Simulation summary

Crystal	Symmetry	Case	Functional	Remark	Result	measured
VSnO4	Cmmm	under +1.2% shear between [100] and [001]	AM05	-	density of electronic states g(E) within roughly 0.2 eV on either side of the Fermi level 0.386 states/eV per atom; spin polarisation of the electronic states near the Fermi level 99.78 %; maximum local spin moment 0.998 Bohr magnetons; total energy per atom referenced to zero strain 0.641 meV per atom; shearing stress 1.542 GPa	-
W2MoGeSi5	Cm	under biaxial strain of -0.75% in the (001) plane	GGA-PBE	-	average volume per atom 13.8 Å3/atom	-
Mn2Fe3	Fmmm	-2.4% biaxial strain in the (001) plane	MEAM (force field)	-	total energy per atom referenced to zero strain 14.77 meV per atom; half-trace of the in-plane stress tensor (compression negative) -8.659 GPa	-
rocksalt zinc oxide	Fm-3m	-	MACE-MPA-0+D3(BJ) (machine-learned potential)	-	θ_D^el 510.6 K	ZnO (P63mc): Debye temperature = 416 K
CuInSn2	P-3m1	-	PET-OMat-S (machine-learned potential)	-	lowest optical-branch frequency at the BZ center (negative for an imaginary mode) 61.54 cm⁻¹	-
ordered Ba1.5Sr0.5ZrO4	Amm2	-	r²SCAN	-	a-axis lattice constant 5.911 angstrom; b-axis lattice constant 5.910 angstrom; unit-cell edge length c 13.30 angstrom; ρ_calc 5.790 g/cm³; mean nearest-neighbour (NN) spacing 2.235 angstrom	-
ordered In0.75Ga0.25Se0.75S0.25	-	free-standing 2D crystal, ε_biax = -0.75% in plane	DFT-LDA	doubtful	hole effective mass (harmonic mean over directions) 8.789 m0	-
Ru2Ir2Cu3Al7	P4mm	under biaxial strain of +2.4% in the (100) plane	GGA-PBE	doubtful	total energy per atom referenced to zero strain 12.54 meV per atom	-
YGaN2	P3m1	-	r²SCAN	-	average electron effective mass 0.15 m0	-
titanium dioxide (anatase)	-	under biaxial strain of +2.4% in the (001) plane	GGA-PBEsol	-	hole effective mass (harmonic mean over directions) 1.374 m0; total energy per atom referenced to zero strain 11.52 meV per atom; half-trace of the in-plane stress tensor (compression negative) 7.071 GPa	unstrained TiO2 (anatase, I41/amd): hole mass = 0.8 m_e
cristobalite-type boron arsenate	-	under biaxial strain of +3% in the (001) plane	GGA-PBEsol	-	total energy per atom referenced to zero strain 3.910 meV per atom; half-trace of the in-plane stress tensor (compression negative) 1.939 GPa	-
ordered ThNBr0.5Cl0.5	P21/m	under biaxial strain of -1.5% in the (001) plane	GGA-PBEsol	doubtful	hole effective mass (harmonic mean over directions) 1.125 m0	-
LaAgTi2O6	P4/mmm	-	GGA-PBE	-	a-axis lattice constant 3.894 angstrom; unit-cell edge length c 7.908 angstrom; ρ_calc 6.074 g/cm³; mean nearest-neighbour (NN) spacing 2.103 angstrom	-
dimanganese phosphide (Mn2P)	P-62m	ferromagnetic	GGA-PBE	-	net magnetization 1.17 μB/atom	-
InGaS3	R3c	-	LAK	doubtful: it includes the strain energy of another functional's geometry	E_form -0.74 eV atom⁻¹	-
lithium iodide (LiI)	P63mc	-	GGA-PBE	-	E_form -1.51 eV atom⁻¹	LiI (NaCl type, Fm-3m): formation enthalpy = -64.6 kcal/mol, or -1.4 eV/atom (298 K)